First-principles data

Task: estimate the DFT-LDA result for CdGaSbSe (space group R3m) (remark: doubtful: it includes the strain energy of another functional's geometry).
Answer: ΔE_f -0.32 eV per atom

Task: estimate the r²SCAN+D3(BJ) result for GaZnAg2 (space group I-4m2, No. 119) (remark: doubtful: it includes the strain energy of another functional's geometry).
Answer: ΔE_f 0.02 eV per atom

Q: What does DFT-LDA give for Al4Zn3Ca (space group P4/mmm, No. 123)?
A: The ΔE_f is -0.20 eV per atom.

Q: What does HSE06 hybrid DFT give for BaSr4N2S2 (space group C2/m)?
A: The ΔE_f is -1.22 eV per atom.